Simulation summary

We ran BLYP on a Mn_Cu center (site 2 of 2) in enargite-type Cu3PSe4 (sublattice concentration 1/12) (remark: doubtful: it includes the strain energy of another functional's geometry) and found that its substitutional energy is -0.50 eV.
When an Y_Hf center in hafnium selenide (HfSe3) (P21/m) (sublattice concentration 1/8) is calculated with MACE-MPA-0+D3(BJ) (machine-learned potential), the substitutional energy is -0.44 eV.
When a Cu_Ga center in intermetallic La4Ga2Al (R-3m) (sublattice concentration 1/8) is calculated with r²SCAN, the substitutional energy is 1.03 eV.
When Ti substituting for Bi in SrBiO2Br (P21/m) (1 in 6) is calculated with r²SCAN, the substitutional energy is -3.30 eV.
We ran HSE on a Zn_As center (site 2 of 3) in lanthanum silver copper arsenide (La2AgCu3As4) (C222) (sublattice concentration 1/12) (remark: doubtful: it includes the strain energy of another functional's geometry) and found that its substitutional energy is 0.28 eV.
We ran MS0 on a Zn_Al center in intermetallic NbCo4Al (F-43m) (sublattice concentration 1/4) (remark: doubtful: it includes the strain energy of another functional's geometry) and found that its substitutional energy is 0.82 eV.
When a Te_Se center (site 1 of 2) in Sc3SbSe2 (C2/c) (sublattice concentration 1/12) is calculated with r²SCAN+SOC (remark: doubtful: it includes the strain energy of another functional's geometry), the substitutional energy is 1.05 eV.
When a Sr_Ba center in intermetallic BaIrCu (C2/m) (sublattice concentration 1/12) is calculated with r²SCAN, the substitutional energy is -0.12 eV.
When a Ni_Pd center in intermetallic HfPdCu (P4/nmm) (sublattice concentration 1/8) is calculated with r²SCAN, the substitutional energy is 0.70 eV.
We ran MACE-MPA-0 (machine-learned potential) on a Cu_Rh center (next to 12 Rh) in intermetallic YRh7 (Fm-3m) (sublattice concentration 1/28) and found that its substitutional energy is 0.65 eV.
When a Cr_Sn center in rock-salt SnSe (Fm-3m) (sublattice concentration 1/16) is calculated with GGA-PBEsol, the substitutional energy is 1.23 eV.
When B substituting for Si (site 1 of 4) in SnSi4C5 (P3m1) (1 in 16) is calculated with r²SCAN, the substitutional energy is 2.65 eV.
When a Ga_Sn center in lead tin sulfide (PbSnS2) (R-3m) (sublattice concentration 1/8) is calculated with r²SCAN, the substitutional energy is 0.42 eV.
We ran DFT-LDA on a Nb_Ta center (11-fold site) in tantalum ruthenium boride (TaRuB) (Pmma) (sublattice concentration 1/12) (remark: doubtful: it includes the strain energy of another functional's geometry) and found that its substitutional energy is 0.15 eV.
We ran HSE on Sn substituting for Al (site 3 of 3) in In4GaAl3N8 (P3m1) (1 in 9) (remark: doubtful: it includes the strain energy of another functional's geometry) and found that its substitutional energy is 3.90 eV.
We ran HSE on a Ni_Au center in intermetallic LaAuBi2 (P4/nmm) (sublattice concentration 1/8) and found that its substitutional energy is 0.63 eV.
When an I_Se center (site 1 of 3) in ordered Mg0.4Cd0.6Se (I-4m2) (sublattice concentration 1/25) is calculated with PET-OMat-S (machine-learned potential), the substitutional energy is 0.50 eV.
We ran PET-OMAD-S (machine-learned potential) on Mo substituting for Ti in TiV7 (R-3m) (1 in 4) and found that its substitutional energy is -0.67 eV.
We ran MACE-MPA-0 (machine-learned potential) on Ga substituting for In in Hf6RuIn2 (P-62m) (1 in 6) and found that its substitutional energy is -0.69 eV.
When a S_P center (site 1 of 2) in yttrium hafnium phosphide (Y5HfP6) (C2/m) (sublattice concentration 1/18) is calculated with r²SCAN, the substitutional energy is -1.17 eV.
When a Ga_Zn center (site 1 of 2) in magnesium mercury zinc telluride (MgHgZn2Te4) (I-4) (sublattice concentration 1/8) is calculated with GGA-PBEsol (remark: doubtful), the substitutional energy is 0.69 eV.
When an Ir_Zn center in stannite Cu2ZnGeS4 (I-42m) (sublattice concentration 1/4) is calculated with MACE-MPA-0+D3(BJ) (machine-learned potential), the substitutional energy is 2.38 eV.
When a Sn_Te center in Ga2S2Te (I41md) (sublattice concentration 1/6) is calculated with PET-OMat-S (machine-learned potential), the substitutional energy is 1.58 eV.
We ran r²SCAN+rVV10 on Cd substituting for Si in C40 CrSi2 (P6222) (1 in 18) and found that its substitutional energy is 3.08 eV.
When Be substituting for Al (site 1 of 3) in InGa4Al3As8 (Pm) (1 in 6) is calculated with PBEsol+D3(BJ) (remark: doubtful: it includes the strain energy of another functional's geometry), the substitutional energy is 0.90 eV.
When a Hg_Zn center in intermetallic Ba3Sr3AgZn2 (P31m) (sublattice concentration 1/6) is calculated with r²SCAN, the substitutional energy is -0.93 eV.
We ran MACE-MPA-0 (machine-learned potential) on an Ag_Au center in intermetallic CrPd9Au2 (P4/mmm) (sublattice concentration 1/4) (remark: not the ground state) and found that its substitutional energy is 0.14 eV.
When Co substituting for Cr in Rb2CrH5 (P4/mmm) (1 in 4) is calculated with r²SCAN+rVV10 (remark: not the ground state), the substitutional energy is 0.30 eV.
When a Zn_Ni center in zirconium nickel silicide (ZrNi2Si2) (I4/mmm) (sublattice concentration 1/10) is calculated with r²SCAN, the substitutional energy is 1.15 eV.
When Zr substituting for Y in Mg3Y3Ir2Zn (P31m) (1 in 9) is calculated with HSE, the substitutional energy is 0.46 eV.
We ran r²SCAN+rVV10 on an Ag_Ni center in intermetallic Ni2AuSn4 (R-3m) (sublattice concentration 1/8) and found that its substitutional energy is 1.20 eV.
When P substituting for S in MgAg2GeS4 (I-4) (1 in 16) is calculated with GGA-PBEsol, the substitutional energy is 1.81 eV.